Relaxed structures from a DFT study of ZrCp(NMe2)3 adsorbed on Si(100)-(2×1), with one NH2 and one H on each dimer, and every NH2 on the same side of the row

They can include metastable forms and reference structures, such as a clean host or a free molecule. Learned potentials proposed many of the starting structures, and made any amorphous part.

A slab (C11H51N7Si56Zr), relaxed in r2SCAN+rVV10 with the first 32 atoms held:
126
Lattice="10.8715 0 0 0 10.8715 0 0 0 35" pbc="T T F"
H 0.806 0.806 5.006
H 6.239 0.804 5
H 1.912 1.912 5.006
H 7.35 1.914 5
H 3.524 3.524 5.006
H 8.957 3.522 5
H 4.63 4.63 5.006
H 10.068 4.632 5
H 0.804 6.239 5
H 6.242 6.242 5.006
H 7.348 7.348 5.006
H 1.914 7.35 5
H 3.522 8.957 5
H 8.959 8.959 5.006
H 4.632 10.068 5
H 10.066 10.066 5.006
Si 0 0 5.928
Si 5.436 0 5.928
Si 2.718 2.718 5.928
Si 8.154 2.718 5.928
Si 0 5.436 5.928
Si 5.436 5.436 5.928
Si 2.718 8.154 5.928
Si 8.154 8.154 5.928
Si 4.077 1.359 7.287
Si 9.513 1.359 7.287
Si 1.359 4.077 7.287
Si 6.795 4.077 7.287
Si 4.077 6.795 7.287
Si 9.513 6.795 7.287
Si 1.359 9.513 7.287
Si 6.795 9.513 7.287
Si 8.13 0.025 8.644
Si 5.457 2.696 8.645
Si 10.848 2.741 8.643
Si 8.176 5.414 8.643
Si 2.698 5.458 8.645
Si 0.024 8.131 8.643
Si 5.414 8.176 8.645
Si 2.743 10.849 8.642
Si 1.362 1.36 9.915
Si 4.081 4.08 9.926
Si 6.795 6.793 9.922
Si 9.512 9.514 9.916
Si 6.792 1.358 10.084
Si 9.509 4.076 10.081
Si 1.364 6.796 10.081
Si 4.079 9.514 10.082
Si 2.72 2.716 11.236
Si 5.447 5.431 11.25
Si 8.155 8.155 11.235
Si 0.009 10.866 11.23
Si 8.154 2.712 11.482
Si 0.007 5.429 11.471
Si 2.731 8.148 11.481
Si 5.441 10.865 11.487
Si 9.608 1.293 12.713
Si 4.004 1.431 12.726
Si 1.448 4.015 12.725
Si 6.727 4.139 12.745
Si 4.179 6.738 12.735
Si 9.448 6.862 12.708
Si 6.887 9.446 12.738
Si 1.296 9.581 12.72
Si 2.2 0.514 13.934
Si 4.911 3.227 13.95
Si 7.663 5.944 13.934
Si 10.372 8.65 13.926
Si 0.509 2.242 13.963
Si 3.228 4.97 13.966
Si 5.971 7.669 13.993
Si 8.695 10.384 13.953
H 2.578 0.132 15.332
H 8.079 5.596 15.328
H 10.746 8.274 15.327
H 5.258 2.821 15.351
N 8.405 0 15.603
N 0.163 2.734 15.602
N 2.892 5.504 15.587
N 5.71 8.127 15.646
H 7.948 0.897 15.722
H 10.537 3.611 15.706
H 2.457 6.412 15.685
H 5.29 9.023 15.859
H 10.589 2.035 16.186
H 7.556 3.213 16.206
H 2.446 4.842 16.209
H 7.926 10.184 16.175
H 5.345 7.423 16.275
H 5.674 0.602 16.353
H 5.761 4.89 16.474
H 2.944 2.663 17.221
C 7.621 3.201 17.308
C 5.503 0.289 17.374
H 3.281 0.208 17.487
H 8.03 2.239 17.622
H 8.355 3.976 17.584
C 5.859 4.778 17.566
N 6.339 3.455 17.925
H 6.557 5.557 17.911
C 4.238 0.09 17.973
H 1.93 3.889 17.996
H 4.879 4.968 18.007
H 7.563 0.107 18.23
C 2.437 2.924 18.156
H 1.642 2.179 18.32
C 6.493 0.041 18.359
Zr 5.246 2.175 19.128
N 3.364 3.007 19.264
C 4.445 10.591 19.322
C 5.837 10.559 19.559
H 3.669 10.375 20.043
H 2.277 4.489 20.297
H 7.459 3.981 20.445
C 2.705 3.488 20.459
H 6.319 10.318 20.494
H 1.875 2.832 20.764
N 6.014 2.569 20.997
C 7.13 3.431 21.327
H 3.412 3.556 21.286
H 7.985 2.857 21.717
H 4.704 1.198 21.912
H 6.853 4.161 22.102
C 5.554 1.841 22.159
H 6.344 1.203 22.589
H 5.223 2.525 22.954

A slab (C11H51N7Si56Zr), relaxed in r2SCAN+rVV10 with the first 32 atoms held:
126
Lattice="10.8715 0 0 0 10.8715 0 0 0 35" pbc="T T F"
H 0.806 0.806 5.006
H 6.239 0.804 5
H 1.912 1.912 5.006
H 7.35 1.914 5
H 3.524 3.524 5.006
H 8.957 3.522 5
H 4.63 4.63 5.006
H 10.068 4.632 5
H 0.804 6.239 5
H 6.242 6.242 5.006
H 7.348 7.348 5.006
H 1.914 7.35 5
H 3.522 8.957 5
H 8.959 8.959 5.006
H 4.632 10.068 5
H 10.066 10.066 5.006
Si 0 0 5.928
Si 5.436 0 5.928
Si 2.718 2.718 5.928
Si 8.154 2.718 5.928
Si 0 5.436 5.928
Si 5.436 5.436 5.928
Si 2.718 8.154 5.928
Si 8.154 8.154 5.928
Si 4.077 1.359 7.287
Si 9.513 1.359 7.287
Si 1.359 4.077 7.287
Si 6.795 4.077 7.287
Si 4.077 6.795 7.287
Si 9.513 6.795 7.287
Si 1.359 9.513 7.287
Si 6.795 9.513 7.287
Si 8.129 0.026 8.643
Si 5.46 2.695 8.644
Si 10.85 2.741 8.643
Si 8.175 5.414 8.644
Si 2.697 5.458 8.645
Si 0.021 8.133 8.645
Si 5.413 8.177 8.643
Si 2.741 10.847 8.643
Si 1.359 1.357 9.917
Si 4.081 4.077 9.921
Si 6.794 6.798 9.921
Si 9.509 9.517 9.919
Si 6.795 1.36 10.084
Si 9.514 4.078 10.08
Si 1.36 6.795 10.081
Si 4.076 9.509 10.083
Si 10.87 0.002 11.236
Si 2.726 2.708 11.233
Si 5.44 5.436 11.242
Si 8.154 8.155 11.238
Si 8.164 2.714 11.481
Si 0.008 5.43 11.478
Si 2.723 8.143 11.485
Si 5.441 10.861 11.479
Si 9.606 1.301 12.736
Si 4.009 1.418 12.723
Si 1.457 4.008 12.717
Si 6.735 4.15 12.722
Si 4.168 6.725 12.742
Si 9.448 6.87 12.718
Si 6.881 9.448 12.734
Si 1.282 9.58 12.715
Si 2.206 0.495 13.932
Si 4.942 3.214 13.923
Si 7.654 5.952 13.935
Si 10.359 8.665 13.937
Si 0.538 2.236 13.97
Si 3.238 4.938 13.975
Si 5.959 7.669 13.98
Si 8.67 10.396 13.969
H 2.555 0.095 15.329
H 5.37 2.812 15.299
H 8.052 5.607 15.335
H 10.741 8.286 15.336
N 8.359 0.025 15.602
N 0.286 2.746 15.623
N 2.874 5.396 15.62
N 5.645 8.129 15.64
H 7.939 0.935 15.743
H 10.537 3.538 15.748
H 2.502 6.328 15.75
H 4.995 8.896 15.767
H 7.907 3.248 16.09
H 2.296 4.737 16.13
H 5.168 0.356 16.215
H 5.356 7.367 16.243
H 7.925 10.227 16.223
H 0.007 2.017 16.268
H 5.847 4.642 16.699
H 3.766 2.542 16.875
C 4.627 0.503 17.142
C 8.066 3.174 17.181
H 8.613 2.252 17.389
C 3.895 1.664 17.491
H 8.711 4.027 17.457
C 6.123 4.454 17.748
N 6.827 3.199 17.918
H 6.74 5.304 18.083
H 7.092 9.431 18.083
C 4.549 10.47 18.227
H 5.2 4.466 18.337
H 5.005 9.494 18.278
H 8.808 9.783 18.331
C 3.375 1.476 18.793
C 7.81 9.846 18.791
Zr 5.916 1.676 18.98
N 7.486 0.339 19.136
C 3.779 0.198 19.245
H 2.785 2.192 19.346
H 9.503 0.898 19.455
H 7.826 9.193 19.677
C 8.533 0.899 19.976
H 8.315 1.938 20.248
H 3.552 10.627 20.203
H 7.194 3.946 20.434
N 5.589 2.629 20.807
H 8.657 0.335 20.912
C 6.468 3.712 21.215
H 5.898 4.63 21.425
H 3.914 1.602 21.563
C 4.589 2.414 21.83
H 3.983 3.319 22
H 7.022 3.462 22.134
H 5.05 2.157 22.796
